{"compound": "neutral Cu atom interacting with a neutral Rh atom in vacuum", "system": "lowest electronic state found, the interaction energy over the bare nuclei's repulsion", "method": "scalar-relativistic r2SCAN", "remark": "not checked against measurements", "Coulomb screening function at an internuclear distance of 1.3 Å": 0.00199, "Coulomb screening function at an internuclear distance of 1.4 Å": 0.00128, "Coulomb screening function at an internuclear distance of 1.5 Å": 0.000793, "Coulomb screening function at an internuclear distance of 1.6 Å": 0.000460, "Coulomb screening function at an internuclear distance of 1.8 Å": 3.2e-05, "Coulomb screening function at an internuclear distance of 2 Å": -0.000175}
{"compound": "neutral Ba atom interacting with a neutral Ir atom in vacuum", "system": "lowest electronic state found, the interaction energy over the bare nuclei's repulsion", "method": "scalar-relativistic r2SCAN", "remark": "not checked against measurements", "Coulomb screening function at an internuclear distance of 0.9 Å": 0.00769, "Coulomb screening function at an internuclear distance of 1 Å": 0.00531, "Coulomb screening function at an internuclear distance of 1.1 Å": 0.00363}
{"compound": "neutral Ne atom interacting with a neutral Cu atom in vacuum", "system": "lowest electronic state found, the interaction energy over the bare nuclei's repulsion", "method": "scalar-relativistic r2SCAN", "remark": "not checked against measurements", "Coulomb screening function at an internuclear distance of 1 Å": 0.0103, "Coulomb screening function at an internuclear distance of 1.1 Å": 0.00677, "Coulomb screening function at an internuclear distance of 1.2 Å": 0.00439, "Coulomb screening function at an internuclear distance of 1.3 Å": 0.00285, "Coulomb screening function at an internuclear distance of 1.4 Å": 0.00185, "Coulomb screening function at an internuclear distance of 1.5 Å": 0.00122}
{"compound": "neutral Cs atom interacting with a neutral Ir atom in vacuum", "system": "lowest electronic state found, the interaction energy over the bare nuclei's repulsion", "method": "scalar-relativistic r2SCAN", "remark": "not checked against measurements", "Coulomb screening function at an internuclear distance of 0.9 Å": 0.00787, "Coulomb screening function at an internuclear distance of 1 Å": 0.00550, "Coulomb screening function at an internuclear distance of 1.1 Å": 0.00381}
{"compound": "neutral Se atom interacting with a neutral Ta atom in vacuum", "system": "lowest electronic state found, the interaction energy over the bare nuclei's repulsion", "method": "scalar-relativistic r2SCAN", "remark": "not checked against measurements", "Coulomb screening function at an internuclear distance of 0.35 Å": 0.0835, "Coulomb screening function at an internuclear distance of 0.4 Å": 0.0648, "Coulomb screening function at an internuclear distance of 0.45 Å": 0.0513, "Coulomb screening function at an internuclear distance of 0.5 Å": 0.0410, "Coulomb screening function at an internuclear distance of 0.6 Å": 0.0258, "Coulomb screening function at an internuclear distance of 0.7 Å": 0.0166}
{"compound": "an isolated pair of neutral O and K atoms", "system": "lowest electronic state found, the interaction energy over the bare nuclei's repulsion", "method": "scalar-relativistic r2SCAN", "remark": "not checked against measurements", "Coulomb screening function at an internuclear distance of 0.35 Å": 0.159, "Coulomb screening function at an internuclear distance of 0.4 Å": 0.133, "Coulomb screening function at an internuclear distance of 0.45 Å": 0.112, "Coulomb screening function at an internuclear distance of 0.5 Å": 0.0953, "Coulomb screening function at an internuclear distance of 0.6 Å": 0.0650, "Coulomb screening function at an internuclear distance of 0.7 Å": 0.0422}
{"compound": "neutral Ni atom interacting with a neutral Pt atom in vacuum", "system": "lowest electronic state found, the interaction energy over the bare nuclei's repulsion", "method": "scalar-relativistic r2SCAN", "remark": "not checked against measurements", "Coulomb screening function at an internuclear distance of 0.35 Å": 0.0858, "Coulomb screening function at an internuclear distance of 0.4 Å": 0.0664, "Coulomb screening function at an internuclear distance of 0.45 Å": 0.0524, "Coulomb screening function at an internuclear distance of 0.5 Å": 0.0419, "Coulomb screening function at an internuclear distance of 0.6 Å": 0.0267, "Coulomb screening function at an internuclear distance of 0.7 Å": 0.0169}
{"compound": "neutral In atom interacting with a neutral Tl atom in vacuum", "system": "lowest electronic state found, the interaction energy over the bare nuclei's repulsion", "method": "scalar-relativistic r2SCAN", "remark": "not checked against measurements; lacks spin-orbit coupling, which matters here", "Coulomb screening function at an internuclear distance of 1.2 Å": 0.00303, "Coulomb screening function at an internuclear distance of 1.3 Å": 0.00214, "Coulomb screening function at an internuclear distance of 1.4 Å": 0.00149, "Coulomb screening function at an internuclear distance of 1.5 Å": 0.00104, "Coulomb screening function at an internuclear distance of 1.6 Å": 0.000714, "Coulomb screening function at an internuclear distance of 1.8 Å": 0.000325}
{"compound": "an isolated pair of neutral Mn and Kr atoms", "system": "lowest electronic state found, the interaction energy over the bare nuclei's repulsion", "method": "scalar-relativistic r2SCAN", "remark": "not checked against measurements", "Coulomb screening function at an internuclear distance of 2 Å": 0.000419, "Coulomb screening function at an internuclear distance of 2.2 Å": 0.000251, "Coulomb screening function at an internuclear distance of 2.4 Å": 0.000161, "Coulomb screening function at an internuclear distance of 2.6 Å": 0.000109, "Coulomb screening function at an internuclear distance of 2.8 Å": 7.6e-05, "Coulomb screening function at an internuclear distance of 3 Å": 5.26e-05}
{"compound": "neutral Li atom interacting with a neutral Nb atom in vacuum", "system": "lowest electronic state found, the interaction energy over the bare nuclei's repulsion", "method": "scalar-relativistic r2SCAN", "remark": "not checked against measurements", "Coulomb screening function at an internuclear distance of 0.35 Å": 0.154, "Coulomb screening function at an internuclear distance of 0.4 Å": 0.126, "Coulomb screening function at an internuclear distance of 0.45 Å": 0.103, "Coulomb screening function at an internuclear distance of 0.5 Å": 0.0851, "Coulomb screening function at an internuclear distance of 0.6 Å": 0.0590, "Coulomb screening function at an internuclear distance of 0.7 Å": 0.0422}
{"compound": "neutral Ga atom interacting with a neutral Y atom in vacuum", "system": "lowest electronic state found, the interaction energy over the bare nuclei's repulsion", "method": "scalar-relativistic r2SCAN", "remark": "not checked against measurements", "Coulomb screening function at an internuclear distance of 0.3 Å": 0.134, "Coulomb screening function at an internuclear distance of 0.35 Å": 0.105, "Coulomb screening function at an internuclear distance of 0.4 Å": 0.0840, "Coulomb screening function at an internuclear distance of 0.45 Å": 0.0673, "Coulomb screening function at an internuclear distance of 0.5 Å": 0.0549, "Coulomb screening function at an internuclear distance of 0.6 Å": 0.0367}
{"compound": "an isolated pair of neutral Co and Kr atoms", "system": "lowest electronic state found, the interaction energy over the bare nuclei's repulsion", "method": "scalar-relativistic r2SCAN", "remark": "not checked against measurements", "Coulomb screening function at an internuclear distance of 0.6 Å": 0.0377, "Coulomb screening function at an internuclear distance of 0.7 Å": 0.0257, "Coulomb screening function at an internuclear distance of 0.8 Å": 0.0171}
{"compound": "neutral He atom interacting with a neutral Li atom in vacuum", "system": "lowest electronic state found, the interaction energy over the bare nuclei's repulsion", "method": "scalar-relativistic r2SCAN", "remark": "not checked against measurements", "Coulomb screening function at an internuclear distance of 0.6 Å": 0.157, "Coulomb screening function at an internuclear distance of 0.7 Å": 0.114, "Coulomb screening function at an internuclear distance of 0.8 Å": 0.0809, "Coulomb screening function at an internuclear distance of 0.9 Å": 0.0569, "Coulomb screening function at an internuclear distance of 1 Å": 0.0400, "Coulomb screening function at an internuclear distance of 1.1 Å": 0.0283}
{"compound": "neutral He atom interacting with a neutral F atom in vacuum", "system": "lowest electronic state found, the interaction energy over the bare nuclei's repulsion", "method": "scalar-relativistic r2SCAN", "remark": "not checked against measurements", "Coulomb screening function at an internuclear distance of 1.2 Å": 0.00989, "Coulomb screening function at an internuclear distance of 1.3 Å": 0.00690, "Coulomb screening function at an internuclear distance of 1.4 Å": 0.00476, "Coulomb screening function at an internuclear distance of 1.5 Å": 0.00325, "Coulomb screening function at an internuclear distance of 1.6 Å": 0.00218, "Coulomb screening function at an internuclear distance of 1.8 Å": 0.000939}
{"compound": "an isolated pair of neutral As and I atoms", "system": "lowest electronic state found, the interaction energy over the bare nuclei's repulsion", "method": "scalar-relativistic r2SCAN", "remark": "not checked against measurements", "Coulomb screening function at an internuclear distance of 0.7 Å": 0.0238, "Coulomb screening function at an internuclear distance of 0.8 Å": 0.0165, "Coulomb screening function at an internuclear distance of 0.9 Å": 0.0115, "Coulomb screening function at an internuclear distance of 1 Å": 0.00808, "Coulomb screening function at an internuclear distance of 1.1 Å": 0.00582, "Coulomb screening function at an internuclear distance of 1.2 Å": 0.00425}
{"compound": "an isolated pair of neutral Te and Tl atoms", "system": "lowest electronic state found, the interaction energy over the bare nuclei's repulsion", "method": "scalar-relativistic r2SCAN", "remark": "not checked against measurements; lacks spin-orbit coupling, which matters here", "Coulomb screening function at an internuclear distance of 1.2 Å": 0.00296, "Coulomb screening function at an internuclear distance of 1.3 Å": 0.00208, "Coulomb screening function at an internuclear distance of 1.4 Å": 0.00146, "Coulomb screening function at an internuclear distance of 1.5 Å": 0.00102, "Coulomb screening function at an internuclear distance of 1.6 Å": 0.000701, "Coulomb screening function at an internuclear distance of 1.8 Å": 0.000302}
{"compound": "an isolated pair of neutral Ba atoms", "system": "lowest electronic state found, the interaction energy over the bare nuclei's repulsion", "method": "scalar-relativistic r2SCAN", "remark": "not checked against measurements", "Coulomb screening function at an internuclear distance of 2.4 Å": 0.000143, "Coulomb screening function at an internuclear distance of 2.6 Å": 5.87e-05, "Coulomb screening function at an internuclear distance of 2.8 Å": 1.29e-05, "Coulomb screening function at an internuclear distance of 3 Å": -1.36e-05, "Coulomb screening function at an internuclear distance of 3.25 Å": -3.3e-05}
{"compound": "neutral V atom interacting with a neutral W atom in vacuum", "system": "lowest electronic state found, the interaction energy over the bare nuclei's repulsion", "method": "scalar-relativistic r2SCAN", "remark": "not checked against measurements", "Coulomb screening function at an internuclear distance of 0.7 Å": 0.0186, "Coulomb screening function at an internuclear distance of 0.8 Å": 0.0119, "Coulomb screening function at an internuclear distance of 0.9 Å": 0.00768}
{"compound": "neutral Ge atom interacting with a neutral Ba atom in vacuum", "system": "lowest electronic state found, the interaction energy over the bare nuclei's repulsion", "method": "scalar-relativistic r2SCAN", "remark": "not checked against measurements", "Coulomb screening function at an internuclear distance of 1.3 Å": 0.00313, "Coulomb screening function at an internuclear distance of 1.4 Å": 0.00228, "Coulomb screening function at an internuclear distance of 1.5 Å": 0.00163, "Coulomb screening function at an internuclear distance of 1.6 Å": 0.00115, "Coulomb screening function at an internuclear distance of 1.8 Å": 0.000518, "Coulomb screening function at an internuclear distance of 2 Å": 0.000176}
{"compound": "neutral F atom interacting with a neutral Ar atom in vacuum", "system": "lowest electronic state found, the interaction energy over the bare nuclei's repulsion", "method": "scalar-relativistic r2SCAN", "remark": "not checked against measurements", "Coulomb screening function at an internuclear distance of 0.1 Å": 0.511, "Coulomb screening function at an internuclear distance of 0.125 Å": 0.448, "Coulomb screening function at an internuclear distance of 0.15 Å": 0.397, "Coulomb screening function at an internuclear distance of 0.2 Å": 0.312, "Coulomb screening function at an internuclear distance of 0.25 Å": 0.246, "Coulomb screening function at an internuclear distance of 0.3 Å": 0.196}
{"compound": "neutral He atom interacting with a neutral Ir atom in vacuum", "system": "lowest electronic state found, the interaction energy over the bare nuclei's repulsion", "method": "scalar-relativistic r2SCAN", "remark": "not checked against measurements; lacks spin-orbit coupling, which matters here", "Coulomb screening function at an internuclear distance of 1.2 Å": 0.00293, "Coulomb screening function at an internuclear distance of 1.3 Å": 0.00185, "Coulomb screening function at an internuclear distance of 1.4 Å": 0.00123, "Coulomb screening function at an internuclear distance of 1.5 Å": 0.000919, "Coulomb screening function at an internuclear distance of 1.6 Å": 0.000795, "Coulomb screening function at an internuclear distance of 1.8 Å": 0.000486}
{"compound": "an isolated pair of neutral He and V atoms", "system": "lowest electronic state found, the interaction energy over the bare nuclei's repulsion", "method": "scalar-relativistic r2SCAN", "remark": "not checked against measurements; r2SCAN's free V atom has a configuration that isn't the lowest in CCSD(T)", "Coulomb screening function at an internuclear distance of 1 Å": 0.0193, "Coulomb screening function at an internuclear distance of 1.1 Å": 0.0133, "Coulomb screening function at an internuclear distance of 1.2 Å": 0.00889, "Coulomb screening function at an internuclear distance of 1.3 Å": 0.00586, "Coulomb screening function at an internuclear distance of 1.4 Å": 0.00382, "Coulomb screening function at an internuclear distance of 1.5 Å": 0.00249}
{"compound": "an isolated pair of neutral N and Hg atoms", "system": "lowest electronic state found, the interaction energy over the bare nuclei's repulsion", "method": "scalar-relativistic r2SCAN", "remark": "not checked against measurements", "Coulomb screening function at an internuclear distance of 1.8 Å": 0.000272, "Coulomb screening function at an internuclear distance of 2 Å": 7.83e-05, "Coulomb screening function at an internuclear distance of 2.2 Å": 7.92e-06, "Coulomb screening function at an internuclear distance of 2.4 Å": -1.32e-05}
{"compound": "neutral Li atom interacting with a neutral K atom in vacuum", "system": "lowest electronic state found, the interaction energy over the bare nuclei's repulsion", "method": "scalar-relativistic r2SCAN", "remark": "not checked against measurements", "Coulomb screening function at an internuclear distance of 0.6 Å": 0.0857, "Coulomb screening function at an internuclear distance of 0.7 Å": 0.0676, "Coulomb screening function at an internuclear distance of 0.8 Å": 0.0538, "Coulomb screening function at an internuclear distance of 0.9 Å": 0.0422, "Coulomb screening function at an internuclear distance of 1 Å": 0.0324, "Coulomb screening function at an internuclear distance of 1.1 Å": 0.0245}
{"compound": "an isolated pair of neutral Ba and Pb atoms", "system": "lowest electronic state found, the interaction energy over the bare nuclei's repulsion", "method": "scalar-relativistic r2SCAN", "remark": "not checked against measurements", "Coulomb screening function at an internuclear distance of 0.4 Å": 0.0576, "Coulomb screening function at an internuclear distance of 0.45 Å": 0.0456, "Coulomb screening function at an internuclear distance of 0.5 Å": 0.0369, "Coulomb screening function at an internuclear distance of 0.6 Å": 0.0246, "Coulomb screening function at an internuclear distance of 0.7 Å": 0.0167, "Coulomb screening function at an internuclear distance of 0.8 Å": 0.0118}
{"compound": "neutral C atom interacting with a neutral Ni atom in vacuum", "system": "lowest electronic state found, the interaction energy over the bare nuclei's repulsion", "method": "scalar-relativistic r2SCAN", "remark": "not checked against measurements", "Coulomb screening function at an internuclear distance of 0.8 Å": 0.0167, "Coulomb screening function at an internuclear distance of 0.9 Å": 0.0101, "Coulomb screening function at an internuclear distance of 1 Å": 0.00582, "Coulomb screening function at an internuclear distance of 1.1 Å": 0.00281, "Coulomb screening function at an internuclear distance of 1.2 Å": 0.000679, "Coulomb screening function at an internuclear distance of 1.3 Å": -0.000821}
{"compound": "an isolated pair of neutral O and S atoms", "system": "lowest electronic state found, the interaction energy over the bare nuclei's repulsion", "method": "scalar-relativistic r2SCAN", "remark": "not checked against measurements", "Coulomb screening function at an internuclear distance of 0.8 Å": 0.0286, "Coulomb screening function at an internuclear distance of 0.9 Å": 0.0160, "Coulomb screening function at an internuclear distance of 1 Å": 0.00759, "Coulomb screening function at an internuclear distance of 1.1 Å": 0.00221, "Coulomb screening function at an internuclear distance of 1.2 Å": -0.00114, "Coulomb screening function at an internuclear distance of 1.3 Å": -0.00313}
{"compound": "neutral Ga atom interacting with a neutral Ta atom in vacuum", "system": "lowest electronic state found, the interaction energy over the bare nuclei's repulsion", "method": "scalar-relativistic r2SCAN", "remark": "not checked against measurements", "Coulomb screening function at an internuclear distance of 0.8 Å": 0.0110, "Coulomb screening function at an internuclear distance of 0.9 Å": 0.00745}
{"compound": "an isolated pair of neutral Mo and Te atoms", "system": "lowest electronic state found, the interaction energy over the bare nuclei's repulsion", "method": "scalar-relativistic r2SCAN", "remark": "not checked against measurements", "Coulomb screening function at an internuclear distance of 0.35 Å": 0.0945, "Coulomb screening function at an internuclear distance of 0.4 Å": 0.0742, "Coulomb screening function at an internuclear distance of 0.45 Å": 0.0600, "Coulomb screening function at an internuclear distance of 0.5 Å": 0.0496, "Coulomb screening function at an internuclear distance of 0.6 Å": 0.0342, "Coulomb screening function at an internuclear distance of 0.7 Å": 0.0231}
{"compound": "neutral S atom interacting with a neutral Lu atom in vacuum", "system": "lowest electronic state found, the interaction energy over the bare nuclei's repulsion", "method": "scalar-relativistic r2SCAN", "remark": "not checked against measurements", "Coulomb screening function at an internuclear distance of 0.25 Å": 0.161, "Coulomb screening function at an internuclear distance of 0.3 Å": 0.123, "Coulomb screening function at an internuclear distance of 0.35 Å": 0.0957, "Coulomb screening function at an internuclear distance of 0.4 Å": 0.0758, "Coulomb screening function at an internuclear distance of 0.45 Å": 0.0605, "Coulomb screening function at an internuclear distance of 0.5 Å": 0.0483}
{"compound": "an isolated pair of neutral Co and Y atoms", "system": "lowest electronic state found, the interaction energy over the bare nuclei's repulsion", "method": "scalar-relativistic r2SCAN", "remark": "not checked against measurements", "Coulomb screening function at an internuclear distance of 0.6 Å": 0.0376, "Coulomb screening function at an internuclear distance of 0.7 Å": 0.0245, "Coulomb screening function at an internuclear distance of 0.8 Å": 0.0155}
{"compound": "neutral Si atom interacting with a neutral Re atom in vacuum", "system": "lowest electronic state found, the interaction energy over the bare nuclei's repulsion", "method": "scalar-relativistic r2SCAN", "remark": "not checked against measurements", "Coulomb screening function at an internuclear distance of 0.6 Å": 0.0324, "Coulomb screening function at an internuclear distance of 0.7 Å": 0.0223, "Coulomb screening function at an internuclear distance of 0.8 Å": 0.0157}